Computed values

With r2SCAN, we obtain for BaO5Pt2 (C2/c, no. 15) a volume of 15.4 Å³ per atom. With r2SCAN, we obtain for CdFe3Ir (P4/mmm, no. 123) an energy of formation of 0.03 eV per atom. With G0W0 from r2SCAN, we obtain for (H3O)2KV3(HF)6F18 (R-3) (start: r²SCAN) a least direct gap by G0W0 from r2SCAN of 7.51 eV and an excess of the least direct gap over the band gap by G0W0 from r2SCAN of 0.00 eV. With r2SCAN+U, we obtain for BaNiO4Y (P2_1/m, no. 11) (remark: the magnetic order is undecided) a largest atomic moment of 1.24 μB, a magnetisation of 0.12 T and a lead of parallel spins over the best other order of -1 meV per magnetic atom. Calculations on NaSr2AsI2 (Pmmn) with r2SCAN yield an energy of formation of -1.60 eV per atom. Calculations on Mg3MnCoNi (F-43m) with r2SCAN yield a net moment of 0.00 μB per atom. Calculations on Mo3Sn2Ti (P4/mmm, no. 123) with r2SCAN yield a largest atomic moment of 0.89 μB, a magnetisation of 0.00 T, a size of the spin polarisation at Fermi level of 0.00 % and a lead of parallel spins over the best other order of -19 meV per magnetic atom. Calculations on IrO4Si (P1, no. 1) with r2SCAN yield a calculated band gap of 0.00 eV. With r2SCAN, we obtain for Ni4Sb3Te2 (P-6m2, no. 187) a bulk modulus of 49 GPa. Calculations on CdSnSr (P6_3mc, no. 186) (start: HSE06) with G0W0 from HSE06 with spin-orbit coupling yield a margin of the class by G0W0 of 0.19 eV, an inversion energy by G0W0 (negative if inverted) of -0.19 eV and a lasting inversion energy by G0W0 of -0.19 eV. Calculations on PtB (platinum monoboride) (P6_3/mmc, no. 194) with r2SCAN yield a bulk modulus of 275 GPa. Calculations on Cu(C10H10N4)(NO3)2 (P-1) with r2SCAN+rVV10 (remark: the magnetic order is undecided) yield a largest atomic moment of 0.64 μB, a magnetisation of 0.03 T and a lead of parallel spins over the best other order of 0.0 meV per magnetic atom.